Relaxed structures from a DFT study of an adlayer of OH on Al-terminated D023-ZrAl3(110)

They can include metastable forms and reference structures, such as a clean host or a free molecule. Learned potentials proposed many of the starting structures, and made any amorphous part.

A slab (Al66HOZr18), relaxed in rev-vdW-DF2 with the first 48 atoms held:
86
Lattice="12.1265 0 0 -0.2084 12.1247 0 0 0 25" pbc="T T F"
Al 6.063 0 6
Al 0.993 1.01 6
Al 8.05 2.021 6
Al 2.979 3.031 6
Al 10.036 4.042 6
Al 4.966 5.052 6
Al -0.104 6.062 6
Al 6.952 7.073 6
Al 1.882 8.083 6
Al 8.938 9.094 6
Al 3.869 10.104 6
Al 10.925 11.114 6
Al 3.529 0.505 7.417
Zr 10.662 1.439 7.417
Zr 5.437 2.602 7.417
Al 0.444 3.537 7.417
Al 7.502 4.546 7.417
Zr 2.508 5.481 7.417
Zr 9.41 6.644 7.417
Al 4.416 7.579 7.417
Al 11.474 8.588 7.417
Zr 6.481 9.523 7.417
Zr 1.256 10.685 7.417
Al 8.389 11.62 7.417
Al 6.063 0 8.834
Al 0.993 1.01 8.834
Al 8.05 2.021 8.834
Al 2.979 3.031 8.834
Al 10.036 4.042 8.834
Al 4.966 5.052 8.834
Al -0.104 6.062 8.834
Al 6.952 7.073 8.834
Al 1.882 8.083 8.834
Al 8.938 9.094 8.834
Al 3.869 10.104 8.834
Al 10.925 11.114 8.834
Zr 3.451 0.581 10.25
Al 10.584 1.516 10.25
Al 5.515 2.525 10.25
Zr 0.522 3.46 10.25
Zr 7.423 4.623 10.25
Al 2.43 5.558 10.25
Al 9.488 6.567 10.25
Zr 4.495 7.502 10.25
Zr 11.396 8.665 10.25
Al 6.403 9.599 10.25
Al 1.334 10.608 10.25
Zr 8.467 11.543 10.25
Al 6.059 0.003 11.591
Al 8.049 2.021 11.584
Al 10.039 4.042 11.589
Al -0.104 6.059 11.589
Al 1.883 8.083 11.584
Al 3.866 10.108 11.591
Al 1.012 1.026 11.714
Al 2.965 3.012 11.714
Al 4.975 5.062 11.727
Al 6.939 7.062 11.722
Al 8.949 9.107 11.722
Al 10.915 11.105 11.727
Zr 10.658 1.452 13.051
Zr 5.444 2.593 13.052
Zr 2.495 5.485 13.051
Zr 9.42 6.633 13.053
Zr 6.466 9.537 13.057
Zr 1.265 10.678 13.052
Al 3.5 0.533 13.261
Al 0.492 3.49 13.298
Al 7.441 4.609 13.421
Al 4.475 7.518 13.417
Al 11.411 8.648 13.421
Al 8.451 11.562 13.417
Al 8.053 2.024 14.229
Al 10.034 4.041 14.247
Al -0.104 6.064 14.247
Al 1.879 8.08 14.229
Al 6.071 0.007 14.253
Al 3.862 10.096 14.253
Al 6.942 7.066 14.536
Al 8.946 9.104 14.536
Al 0.939 0.964 14.561
Al 3.025 3.086 14.562
Al 4.979 5.067 14.557
Al 10.91 11.101 14.557
O 2.034 1.974 15.772
H 2.587 1.43 16.366

A slab (Al66HOZr18), relaxed in rev-vdW-DF2 with the first 48 atoms held:
86
Lattice="12.1265 0 0 -0.2084 12.1247 0 0 0 25" pbc="T T F"
Al 6.063 0 6
Al 0.993 1.01 6
Al 8.05 2.021 6
Al 2.979 3.031 6
Al 10.036 4.042 6
Al 4.966 5.052 6
Al -0.104 6.062 6
Al 6.952 7.073 6
Al 1.882 8.083 6
Al 8.938 9.094 6
Al 3.869 10.104 6
Al 10.925 11.114 6
Al 3.529 0.505 7.417
Zr 10.662 1.439 7.417
Zr 5.437 2.602 7.417
Al 0.444 3.537 7.417
Al 7.502 4.546 7.417
Zr 2.508 5.481 7.417
Zr 9.41 6.644 7.417
Al 4.416 7.579 7.417
Al 11.474 8.588 7.417
Zr 6.481 9.523 7.417
Zr 1.256 10.685 7.417
Al 8.389 11.62 7.417
Al 6.063 0 8.834
Al 0.993 1.01 8.834
Al 8.05 2.021 8.834
Al 2.979 3.031 8.834
Al 10.036 4.042 8.834
Al 4.966 5.052 8.834
Al -0.104 6.062 8.834
Al 6.952 7.073 8.834
Al 1.882 8.083 8.834
Al 8.938 9.094 8.834
Al 3.869 10.104 8.834
Al 10.925 11.114 8.834
Zr 3.451 0.581 10.25
Al 10.584 1.516 10.25
Al 5.515 2.525 10.25
Zr 0.522 3.46 10.25
Zr 7.423 4.623 10.25
Al 2.43 5.558 10.25
Al 9.488 6.567 10.25
Zr 4.495 7.502 10.25
Zr 11.396 8.665 10.25
Al 6.403 9.599 10.25
Al 1.334 10.608 10.25
Zr 8.467 11.543 10.25
Al 8.052 2.02 11.585
Al 10.047 4.049 11.598
Al -0.09 6.082 11.612
Al 1.862 8.069 11.612
Al 3.861 10.093 11.598
Al 5.856 12.123 11.585
Al 1.003 1.028 11.715
Al 2.967 3.019 11.721
Al 4.977 5.065 11.721
Al 6.935 7.062 11.715
Al 8.953 9.107 11.719
Al 10.911 11.1 11.719
Zr 10.653 1.436 13.049
Zr 2.504 5.485 13.016
Zr 6.484 9.531 13.049
Zr 5.445 2.594 13.05
Zr 9.402 6.635 13.051
Zr 1.264 10.693 13.051
Al 11.423 8.637 13.318
Al 3.465 0.585 13.421
Al 0.498 3.473 13.417
Al 7.42 4.609 13.421
Al 4.482 7.526 13.417
Al 8.462 11.549 13.422
Al 6.07 0.007 14.236
Al 8.043 2.014 14.236
Al 9.992 4.006 14.251
Al 11.899 5.975 14.275
Al 1.968 8.208 14.275
Al 3.903 10.148 14.251
Al 1 1.026 14.542
Al 2.969 3.04 14.545
Al 4.957 5.062 14.545
Al 6.937 7.065 14.542
Al 8.974 9.096 14.55
Al 10.923 11.078 14.55
O 1.214 6.753 15.28
H 1.814 6.164 15.792

A slab (Al66HOZr18), relaxed in rev-vdW-DF2 with the first 48 atoms held:
86
Lattice="12.1265 0 0 -0.2084 12.1247 0 0 0 25" pbc="T T F"
Al 6.063 0 6
Al 0.993 1.01 6
Al 8.05 2.021 6
Al 2.979 3.031 6
Al 10.036 4.042 6
Al 4.966 5.052 6
Al -0.104 6.062 6
Al 6.952 7.073 6
Al 1.882 8.083 6
Al 8.938 9.094 6
Al 3.869 10.104 6
Al 10.925 11.114 6
Al 3.529 0.505 7.417
Zr 10.662 1.439 7.417
Zr 5.437 2.602 7.417
Al 0.444 3.537 7.417
Al 7.502 4.546 7.417
Zr 2.508 5.481 7.417
Zr 9.41 6.644 7.417
Al 4.416 7.579 7.417
Al 11.474 8.588 7.417
Zr 6.481 9.523 7.417
Zr 1.256 10.685 7.417
Al 8.389 11.62 7.417
Al 6.063 0 8.834
Al 0.993 1.01 8.834
Al 8.05 2.021 8.834
Al 2.979 3.031 8.834
Al 10.036 4.042 8.834
Al 4.966 5.052 8.834
Al -0.104 6.062 8.834
Al 6.952 7.073 8.834
Al 1.882 8.083 8.834
Al 8.938 9.094 8.834
Al 3.869 10.104 8.834
Al 10.925 11.114 8.834
Zr 3.451 0.581 10.25
Al 10.584 1.516 10.25
Al 5.515 2.525 10.25
Zr 0.522 3.46 10.25
Zr 7.423 4.623 10.25
Al 2.43 5.558 10.25
Al 9.488 6.567 10.25
Zr 4.495 7.502 10.25
Zr 11.396 8.665 10.25
Al 6.403 9.599 10.25
Al 1.334 10.608 10.25
Zr 8.467 11.543 10.25
Al 6.057 0.004 11.586
Al 8.048 2.022 11.586
Al 10.034 4.043 11.586
Al 12.018 6.069 11.586
Al 1.884 8.094 11.587
Al 3.857 10.102 11.587
Al 1.01 1.017 11.741
Al 2.966 3.022 11.724
Al 4.975 5.068 11.719
Al 6.936 7.064 11.72
Al 8.948 9.107 11.724
Al 10.918 11.098 11.742
Zr 5.448 2.607 13.048
Zr 9.405 6.633 13.048
Zr 10.651 1.451 13.052
Zr 2.491 5.502 13.052
Zr 6.46 9.54 13.051
Zr 1.26 10.681 13.082
Al 0.461 3.546 13.34
Al 8.38 11.605 13.337
Al 3.461 0.598 13.389
Al 7.428 4.618 13.414
Al 4.47 7.527 13.417
Al 11.38 8.653 13.389
Al 8.046 2.041 14.243
Al 10.017 4.046 14.242
Al 1.865 8.081 14.24
Al 3.87 10.121 14.24
Al 6.041 0.018 14.252
Al 12.004 6.083 14.251
Al 2.961 3.03 14.547
Al 4.967 5.065 14.542
Al 6.939 7.072 14.543
Al 8.94 9.114 14.547
Al 0.959 1.132 14.587
Al 10.802 11.148 14.588
O 0.434 11.493 15.358
H 1.002 10.933 15.935

A slab (Al66H3O3Zr18), relaxed in rev-vdW-DF2 with the first 48 atoms held:
90
Lattice="12.1265 0 0 -0.2084 12.1247 0 0 0 25" pbc="T T F"
Al 6.063 0 6
Al 0.993 1.01 6
Al 8.05 2.021 6
Al 2.979 3.031 6
Al 10.036 4.042 6
Al 4.966 5.052 6
Al -0.104 6.062 6
Al 6.952 7.073 6
Al 1.882 8.083 6
Al 8.938 9.094 6
Al 3.869 10.104 6
Al 10.925 11.114 6
Al 3.529 0.505 7.417
Zr 10.662 1.439 7.417
Zr 5.437 2.602 7.417
Al 0.444 3.537 7.417
Al 7.502 4.546 7.417
Zr 2.508 5.481 7.417
Zr 9.41 6.644 7.417
Al 4.416 7.579 7.417
Al 11.474 8.588 7.417
Zr 6.481 9.523 7.417
Zr 1.256 10.685 7.417
Al 8.389 11.62 7.417
Al 6.063 0 8.834
Al 0.993 1.01 8.834
Al 8.05 2.021 8.834
Al 2.979 3.031 8.834
Al 10.036 4.042 8.834
Al 4.966 5.052 8.834
Al -0.104 6.062 8.834
Al 6.952 7.073 8.834
Al 1.882 8.083 8.834
Al 8.938 9.094 8.834
Al 3.869 10.104 8.834
Al 10.925 11.114 8.834
Zr 3.451 0.581 10.25
Al 10.584 1.516 10.25
Al 5.515 2.525 10.25
Zr 0.522 3.46 10.25
Zr 7.423 4.623 10.25
Al 2.43 5.558 10.25
Al 9.488 6.567 10.25
Zr 4.495 7.502 10.25
Zr 11.396 8.665 10.25
Al 6.403 9.599 10.25
Al 1.334 10.608 10.25
Zr 8.467 11.543 10.25
Al 6.062 0.002 11.592
Al 8.048 2.022 11.592
Al 10.034 4.044 11.592
Al 12.02 6.064 11.592
Al 1.881 8.085 11.592
Al 3.866 10.106 11.592
Al 1.008 1.025 11.724
Al 2.966 3.016 11.724
Al 4.981 5.066 11.724
Al 6.938 7.058 11.724
Al 8.953 9.108 11.724
Al 10.911 11.099 11.724
Zr 10.653 1.448 13.065
Zr 5.444 2.595 13.062
Zr 2.499 5.49 13.065
Zr 9.417 6.637 13.062
Zr 6.472 9.531 13.065
Zr 1.263 10.678 13.062
Al 3.497 0.536 13.271
Al 0.495 3.487 13.314
Al 7.469 4.578 13.271
Al 4.467 7.529 13.314
Al 11.442 8.62 13.271
Al 8.44 11.57 13.314
Al 6.067 0.001 14.251
Al 8.049 2.017 14.251
Al 10.04 4.043 14.252
Al -0.105 6.058 14.251
Al 1.886 8.084 14.251
Al 3.868 10.1 14.251
Al 0.956 0.98 14.575
Al 3.009 3.069 14.574
Al 4.929 5.022 14.575
Al 6.981 7.111 14.575
Al 8.901 9.064 14.574
Al 10.954 11.152 14.575
O 2.036 1.972 15.818
O 6.009 6.014 15.818
O 9.981 10.055 15.818
H 2.604 1.415 16.385
H 6.576 5.456 16.385
H 10.548 9.497 16.385

A slab (Al66H3O3Zr18), relaxed in rev-vdW-DF2 with the first 48 atoms held:
90
Lattice="12.1265 0 0 -0.2084 12.1247 0 0 0 25" pbc="T T F"
Al 6.063 0 6
Al 0.993 1.01 6
Al 8.05 2.021 6
Al 2.979 3.031 6
Al 10.036 4.042 6
Al 4.966 5.052 6
Al -0.104 6.062 6
Al 6.952 7.073 6
Al 1.882 8.083 6
Al 8.938 9.094 6
Al 3.869 10.104 6
Al 10.925 11.114 6
Al 3.529 0.505 7.417
Zr 10.662 1.439 7.417
Zr 5.437 2.602 7.417
Al 0.444 3.537 7.417
Al 7.502 4.546 7.417
Zr 2.508 5.481 7.417
Zr 9.41 6.644 7.417
Al 4.416 7.579 7.417
Al 11.474 8.588 7.417
Zr 6.481 9.523 7.417
Zr 1.256 10.685 7.417
Al 8.389 11.62 7.417
Al 6.063 0 8.834
Al 0.993 1.01 8.834
Al 8.05 2.021 8.834
Al 2.979 3.031 8.834
Al 10.036 4.042 8.834
Al 4.966 5.052 8.834
Al -0.104 6.062 8.834
Al 6.952 7.073 8.834
Al 1.882 8.083 8.834
Al 8.938 9.094 8.834
Al 3.869 10.104 8.834
Al 10.925 11.114 8.834
Zr 3.451 0.581 10.25
Al 10.584 1.516 10.25
Al 5.515 2.525 10.25
Zr 0.522 3.46 10.25
Zr 7.423 4.623 10.25
Al 2.43 5.558 10.25
Al 9.488 6.567 10.25
Zr 4.495 7.502 10.25
Zr 11.396 8.665 10.25
Al 6.403 9.599 10.25
Al 1.334 10.608 10.25
Zr 8.467 11.543 10.25
Al 8.052 2.021 11.596
Al 10.04 4.053 11.604
Al -0.087 6.086 11.615
Al 1.864 8.066 11.616
Al 3.859 10.093 11.601
Al 5.86 12.121 11.591
Al 0.997 1.023 11.722
Al 2.971 3.019 11.729
Al 4.987 5.065 11.711
Al 6.938 7.062 11.714
Al 8.95 9.11 11.716
Al 10.906 11.101 11.711
Zr 2.524 5.48 13.005
Zr 10.65 1.443 13.06
Zr 5.45 2.592 13.06
Zr 9.407 6.642 13.057
Zr 6.479 9.528 13.06
Zr 1.26 10.687 13.055
Al 11.428 8.636 13.236
Al 7.462 4.576 13.262
Al 4.462 7.534 13.314
Al 8.425 11.584 13.263
Al 3.469 0.573 13.416
Al 0.502 3.487 13.416
Al 6.06 0 14.245
Al 8.045 2.017 14.265
Al 10.004 4.021 14.265
Al 11.912 5.996 14.285
Al 1.949 8.198 14.293
Al 3.89 10.141 14.258
Al 1.011 1.037 14.553
Al 2.962 3.035 14.561
Al 4.904 5.002 14.562
Al 6.972 7.11 14.572
Al 8.912 9.037 14.572
Al 10.991 11.155 14.559
O 1.134 6.829 15.369
O 5.992 5.998 15.8
H 1.762 6.206 15.803
O 9.913 10.142 15.783
H 6.561 5.434 16.36
H 9.354 10.695 16.361

A slab (Al66H3O3Zr18), relaxed in rev-vdW-DF2 with the first 48 atoms held:
90
Lattice="12.1265 0 0 -0.2084 12.1247 0 0 0 25" pbc="T T F"
Al 6.063 0 6
Al 0.993 1.01 6
Al 8.05 2.021 6
Al 2.979 3.031 6
Al 10.036 4.042 6
Al 4.966 5.052 6
Al -0.104 6.062 6
Al 6.952 7.073 6
Al 1.882 8.083 6
Al 8.938 9.094 6
Al 3.869 10.104 6
Al 10.925 11.114 6
Al 3.529 0.505 7.417
Zr 10.662 1.439 7.417
Zr 5.437 2.602 7.417
Al 0.444 3.537 7.417
Al 7.502 4.546 7.417
Zr 2.508 5.481 7.417
Zr 9.41 6.644 7.417
Al 4.416 7.579 7.417
Al 11.474 8.588 7.417
Zr 6.481 9.523 7.417
Zr 1.256 10.685 7.417
Al 8.389 11.62 7.417
Al 6.063 0 8.834
Al 0.993 1.01 8.834
Al 8.05 2.021 8.834
Al 2.979 3.031 8.834
Al 10.036 4.042 8.834
Al 4.966 5.052 8.834
Al -0.104 6.062 8.834
Al 6.952 7.073 8.834
Al 1.882 8.083 8.834
Al 8.938 9.094 8.834
Al 3.869 10.104 8.834
Al 10.925 11.114 8.834
Zr 3.451 0.581 10.25
Al 10.584 1.516 10.25
Al 5.515 2.525 10.25
Zr 0.522 3.46 10.25
Zr 7.423 4.623 10.25
Al 2.43 5.558 10.25
Al 9.488 6.567 10.25
Zr 4.495 7.502 10.25
Zr 11.396 8.665 10.25
Al 6.403 9.599 10.25
Al 1.334 10.608 10.25
Zr 8.467 11.543 10.25
Al 6.059 0.001 11.589
Al 8.049 2.025 11.589
Al 10.046 4.052 11.605
Al -0.091 6.077 11.608
Al 1.868 8.069 11.608
Al 3.858 10.093 11.605
Al 1.006 1.03 11.71
Al 2.962 3.018 11.722
Al 4.979 5.069 11.722
Al 6.933 7.06 11.71
Al 8.95 9.104 11.728
Al 10.915 11.103 11.728
Zr 2.501 5.489 13.037
Zr 10.651 1.442 13.058
Zr 5.44 2.599 13.056
Zr 9.403 6.633 13.057
Zr 6.479 9.534 13.058
Zr 1.266 10.692 13.057
Al 3.496 0.549 13.26
Al 0.481 3.485 13.307
Al 7.457 4.579 13.259
Al 4.469 7.542 13.307
Al 11.425 8.636 13.334
Al 8.456 11.554 13.419
Al 6.074 0.011 14.244
Al 8.039 2.01 14.244
Al 9.993 4.006 14.276
Al 11.891 5.966 14.269
Al 1.976 8.216 14.269
Al 3.903 10.147 14.276
Al 0.938 0.976 14.557
Al 3.012 3.082 14.574
Al 4.915 5.019 14.574
Al 6.986 7.129 14.557
Al 8.976 9.106 14.564
Al 10.913 11.077 14.564
O 1.256 6.712 15.225
H 1.882 6.097 15.682
O 2.025 1.968 15.796
O 6.012 6.025 15.796
H 2.591 1.406 16.36
H 6.584 5.468 16.36

A slab (Al66H3O3Zr18), relaxed in rev-vdW-DF2 with the first 48 atoms held:
90
Lattice="12.1265 0 0 -0.2084 12.1247 0 0 0 25" pbc="T T F"
Al 6.063 0 6
Al 0.993 1.01 6
Al 8.05 2.021 6
Al 2.979 3.031 6
Al 10.036 4.042 6
Al 4.966 5.052 6
Al -0.104 6.062 6
Al 6.952 7.073 6
Al 1.882 8.083 6
Al 8.938 9.094 6
Al 3.869 10.104 6
Al 10.925 11.114 6
Al 3.529 0.505 7.417
Zr 10.662 1.439 7.417
Zr 5.437 2.602 7.417
Al 0.444 3.537 7.417
Al 7.502 4.546 7.417
Zr 2.508 5.481 7.417
Zr 9.41 6.644 7.417
Al 4.416 7.579 7.417
Al 11.474 8.588 7.417
Zr 6.481 9.523 7.417
Zr 1.256 10.685 7.417
Al 8.389 11.62 7.417
Al 6.063 0 8.834
Al 0.993 1.01 8.834
Al 8.05 2.021 8.834
Al 2.979 3.031 8.834
Al 10.036 4.042 8.834
Al 4.966 5.052 8.834
Al -0.104 6.062 8.834
Al 6.952 7.073 8.834
Al 1.882 8.083 8.834
Al 8.938 9.094 8.834
Al 3.869 10.104 8.834
Al 10.925 11.114 8.834
Zr 3.451 0.581 10.25
Al 10.584 1.516 10.25
Al 5.515 2.525 10.25
Zr 0.522 3.46 10.25
Zr 7.423 4.623 10.25
Al 2.43 5.558 10.25
Al 9.488 6.567 10.25
Zr 4.495 7.502 10.25
Zr 11.396 8.665 10.25
Al 6.403 9.599 10.25
Al 1.334 10.608 10.25
Zr 8.467 11.543 10.25
Al 8.05 2.022 11.594
Al 10.038 4.054 11.604
Al -0.089 6.085 11.617
Al 1.864 8.068 11.618
Al 3.859 10.094 11.601
Al 5.859 12.123 11.589
Al 0.996 1.023 11.721
Al 2.972 3.019 11.725
Al 4.987 5.064 11.709
Al 6.938 7.063 11.714
Al 8.952 9.107 11.717
Al 10.909 11.099 11.712
Zr 2.529 5.475 12.999
Zr 10.648 1.444 13.061
Zr 5.45 2.593 13.057
Zr 9.404 6.641 13.057
Zr 6.479 9.529 13.06
Zr 1.262 10.69 13.055
Al 11.444 8.621 13.201
Al 7.464 4.573 13.264
Al 4.458 7.533 13.316
Al 8.442 11.567 13.304
Al 3.471 0.573 13.422
Al 0.501 3.494 13.418
Al 6.063 0.001 14.24
Al 8.044 2.013 14.259
Al 10.009 4.026 14.265
Al 11.923 6.016 14.296
Al 1.929 8.183 14.304
Al 3.885 10.136 14.257
Al 1.009 1.039 14.551
Al 2.961 3.038 14.558
Al 4.903 5.002 14.561
Al 6.972 7.111 14.573
Al 8.902 9.051 14.575
Al 10.98 11.165 14.56
O 1.065 6.892 15.454
O 5.993 5.996 15.798
O 10.013 10.047 15.784
H 1.698 6.265 15.874
H 10.585 9.489 16.346
H 6.562 5.432 16.357

A slab (Al66H6O6Zr18), relaxed in rev-vdW-DF2 with the first 48 atoms held:
96
Lattice="12.1265 0 0 -0.2084 12.1247 0 0 0 25" pbc="T T F"
Al 6.063 0 6
Al 0.993 1.01 6
Al 8.05 2.021 6
Al 2.979 3.031 6
Al 10.036 4.042 6
Al 4.966 5.052 6
Al -0.104 6.062 6
Al 6.952 7.073 6
Al 1.882 8.083 6
Al 8.938 9.094 6
Al 3.869 10.104 6
Al 10.925 11.114 6
Al 3.529 0.505 7.417
Zr 10.662 1.439 7.417
Zr 5.437 2.602 7.417
Al 0.444 3.537 7.417
Al 7.502 4.546 7.417
Zr 2.508 5.481 7.417
Zr 9.41 6.644 7.417
Al 4.416 7.579 7.417
Al 11.474 8.588 7.417
Zr 6.481 9.523 7.417
Zr 1.256 10.685 7.417
Al 8.389 11.62 7.417
Al 6.063 0 8.834
Al 0.993 1.01 8.834
Al 8.05 2.021 8.834
Al 2.979 3.031 8.834
Al 10.036 4.042 8.834
Al 4.966 5.052 8.834
Al -0.104 6.062 8.834
Al 6.952 7.073 8.834
Al 1.882 8.083 8.834
Al 8.938 9.094 8.834
Al 3.869 10.104 8.834
Al 10.925 11.114 8.834
Zr 3.451 0.581 10.25
Al 10.584 1.516 10.25
Al 5.515 2.525 10.25
Zr 0.522 3.46 10.25
Zr 7.423 4.623 10.25
Al 2.43 5.558 10.25
Al 9.488 6.567 10.25
Zr 4.495 7.502 10.25
Zr 11.396 8.665 10.25
Al 6.403 9.599 10.25
Al 1.334 10.608 10.25
Zr 8.467 11.543 10.25
Al 6.066 0.008 11.606
Al 8.076 2.045 11.629
Al 10.031 4.052 11.635
Al 12.008 6.065 11.635
Al 1.86 8.058 11.627
Al 3.863 10.103 11.608
Al 1.005 1.018 11.697
Al 2.972 3.021 11.698
Al 4.98 5.063 11.706
Al 6.936 7.066 11.71
Al 8.948 9.108 11.711
Al 10.918 11.096 11.705
Zr 10.683 1.416 13.004
Zr 2.527 5.462 13.011
Zr 9.395 6.656 13.021
Zr 5.428 2.599 13.057
Zr 6.482 9.526 13.07
Zr 1.262 10.696 13.058
Al 7.459 4.581 13.246
Al 11.451 8.617 13.215
Al 3.493 0.542 13.266
Al 0.488 3.491 13.264
Al 4.448 7.543 13.289
Al 8.441 11.576 13.325
Al 7.927 1.932 14.333
Al 1.954 8.203 14.339
Al 3.884 10.136 14.271
Al 5.823 12.11 14.267
Al 9.94 3.928 14.369
Al 0.008 6.166 14.375
Al 0.933 0.987 14.568
Al 3.002 3.096 14.569
Al 4.937 4.999 14.569
Al 7.015 7.104 14.568
Al 8.903 9.049 14.574
Al 10.967 11.159 14.566
O 10.738 5.335 15.351
O 9.028 2.839 15.634
H 10.079 5.97 15.732
O 1.025 7.134 15.673
O 2.021 1.988 15.801
O 5.948 6.082 15.799
O 10.013 10.034 15.802
H 9.645 2.211 16.073
H 1.65 6.528 16.128
H 2.605 1.415 16.336
H 10.609 9.469 16.33
H 5.388 6.646 16.366

A slab (Al66H6O6Zr18), relaxed in rev-vdW-DF2 with the first 48 atoms held:
96
Lattice="12.1265 0 0 -0.2084 12.1247 0 0 0 25" pbc="T T F"
Al 6.063 0 6
Al 0.993 1.01 6
Al 8.05 2.021 6
Al 2.979 3.031 6
Al 10.036 4.042 6
Al 4.966 5.052 6
Al -0.104 6.062 6
Al 6.952 7.073 6
Al 1.882 8.083 6
Al 8.938 9.094 6
Al 3.869 10.104 6
Al 10.925 11.114 6
Al 3.529 0.505 7.417
Zr 10.662 1.439 7.417
Zr 5.437 2.602 7.417
Al 0.444 3.537 7.417
Al 7.502 4.546 7.417
Zr 2.508 5.481 7.417
Zr 9.41 6.644 7.417
Al 4.416 7.579 7.417
Al 11.474 8.588 7.417
Zr 6.481 9.523 7.417
Zr 1.256 10.685 7.417
Al 8.389 11.62 7.417
Al 6.063 0 8.834
Al 0.993 1.01 8.834
Al 8.05 2.021 8.834
Al 2.979 3.031 8.834
Al 10.036 4.042 8.834
Al 4.966 5.052 8.834
Al -0.104 6.062 8.834
Al 6.952 7.073 8.834
Al 1.882 8.083 8.834
Al 8.938 9.094 8.834
Al 3.869 10.104 8.834
Al 10.925 11.114 8.834
Zr 3.451 0.581 10.25
Al 10.584 1.516 10.25
Al 5.515 2.525 10.25
Zr 0.522 3.46 10.25
Zr 7.423 4.623 10.25
Al 2.43 5.558 10.25
Al 9.488 6.567 10.25
Zr 4.495 7.502 10.25
Zr 11.396 8.665 10.25
Al 6.403 9.599 10.25
Al 1.334 10.608 10.25
Zr 8.467 11.543 10.25
Al 6.066 0.025 11.609
Al 8.053 2.04 11.617
Al 10.005 4.029 11.622
Al 12.002 6.071 11.61
Al 1.88 8.098 11.602
Al 3.858 10.109 11.597
Al 1.007 1.015 11.724
Al 2.969 3.026 11.731
Al 4.979 5.069 11.735
Al 6.929 7.071 11.716
Al 8.939 9.113 11.711
Al 10.915 11.089 11.738
Zr 10.668 1.422 13.02
Zr 5.445 2.609 13.074
Zr 2.497 5.507 13.083
Zr 9.41 6.652 13.059
Zr 6.449 9.555 13.059
Zr 1.261 10.673 13.071
Al 0.386 3.587 13.228
Al 7.434 4.633 13.236
Al 4.41 7.615 13.228
Al 11.409 8.639 13.247
Al 3.442 0.592 13.273
Al 8.366 11.618 13.27
Al 6.006 0.01 14.286
Al 7.957 2.01 14.308
Al 10.028 4.16 14.325
Al 12.01 6.123 14.296
Al 1.851 8.099 14.278
Al 3.855 10.144 14.273
Al 8.87 9.074 14.549
Al 0.884 1.087 14.603
Al 2.904 3.144 14.608
Al 4.87 5.147 14.615
Al 7 7.137 14.551
Al 10.815 11.238 14.63
O 4.612 3.427 15.429
O 0.418 11.495 15.434
O 9.215 2.867 15.496
O 1.937 2.07 15.845
H 9.884 2.21 15.804
O 5.941 6.146 15.818
O 9.929 10.067 15.825
H 1.081 10.873 15.824
H 5.236 2.804 15.876
H 5.433 6.7 16.441
H 10.504 9.506 16.38
H 1.461 2.544 16.555

A slab (Al66H6O6Zr18), relaxed in rev-vdW-DF2 with the first 48 atoms held:
96
Lattice="12.1265 0 0 -0.2084 12.1247 0 0 0 25" pbc="T T F"
Al 6.063 0 6
Al 0.993 1.01 6
Al 8.05 2.021 6
Al 2.979 3.031 6
Al 10.036 4.042 6
Al 4.966 5.052 6
Al -0.104 6.062 6
Al 6.952 7.073 6
Al 1.882 8.083 6
Al 8.938 9.094 6
Al 3.869 10.104 6
Al 10.925 11.114 6
Al 3.529 0.505 7.417
Zr 10.662 1.439 7.417
Zr 5.437 2.602 7.417
Al 0.444 3.537 7.417
Al 7.502 4.546 7.417
Zr 2.508 5.481 7.417
Zr 9.41 6.644 7.417
Al 4.416 7.579 7.417
Al 11.474 8.588 7.417
Zr 6.481 9.523 7.417
Zr 1.256 10.685 7.417
Al 8.389 11.62 7.417
Al 6.063 0 8.834
Al 0.993 1.01 8.834
Al 8.05 2.021 8.834
Al 2.979 3.031 8.834
Al 10.036 4.042 8.834
Al 4.966 5.052 8.834
Al -0.104 6.062 8.834
Al 6.952 7.073 8.834
Al 1.882 8.083 8.834
Al 8.938 9.094 8.834
Al 3.869 10.104 8.834
Al 10.925 11.114 8.834
Zr 3.451 0.581 10.25
Al 10.584 1.516 10.25
Al 5.515 2.525 10.25
Zr 0.522 3.46 10.25
Zr 7.423 4.623 10.25
Al 2.43 5.558 10.25
Al 9.488 6.567 10.25
Zr 4.495 7.502 10.25
Zr 11.396 8.665 10.25
Al 6.403 9.599 10.25
Al 1.334 10.608 10.25
Zr 8.467 11.543 10.25
Al 6.064 0.028 11.614
Al 8.049 2.038 11.617
Al 10.004 4.032 11.623
Al 12 6.071 11.61
Al 1.881 8.1 11.602
Al 3.855 10.11 11.598
Al 1.011 1.018 11.731
Al 2.969 3.023 11.738
Al 4.983 5.07 11.745
Al 6.93 7.07 11.716
Al 8.937 9.113 11.711
Al 10.915 11.092 11.735
Zr 10.669 1.422 13.023
Zr 5.444 2.607 13.068
Zr 2.497 5.505 13.091
Zr 9.406 6.654 13.059
Zr 6.445 9.554 13.062
Zr 1.258 10.674 13.065
Al 3.469 0.564 13.234
Al 7.455 4.609 13.199
Al 11.406 8.64 13.249
Al 0.394 3.577 13.252
Al 4.429 7.599 13.259
Al 8.365 11.619 13.273
Al 6.012 0.01 14.299
Al 7.966 2.018 14.317
Al 10.026 4.156 14.33
Al 12.005 6.122 14.293
Al 1.851 8.098 14.274
Al 3.85 10.134 14.276
Al 0.855 1.084 14.612
Al 2.9 3.167 14.617
Al 4.838 5.154 14.64
Al 6.99 7.145 14.551
Al 8.869 9.076 14.551
Al 10.813 11.232 14.631
O 4.622 3.412 15.446
O 0.421 11.485 15.445
O 9.171 2.918 15.541
O 1.992 2.01 15.818
H 5.279 2.746 15.782
O 6.022 6.048 15.806
O 9.924 10.068 15.829
H 1.086 10.83 15.783
H 9.829 2.28 15.904
H 2.546 1.464 16.41
H 6.593 5.483 16.362
H 10.494 9.512 16.395
